Crystal; Space group; Functional; Result
NiSe₂Tl₂; Pbam, orthorhombic; r²SCAN+rVV10; inter-chain binding energy per unit length 549 meV/Å
Bi₂BrI; C2/m, monoclinic; r²SCAN+rVV10; "inter-chain binding energy per unit length 241 meV/Å; binding energy per unit chain length with the dispersion term omitted 73 meV/Å"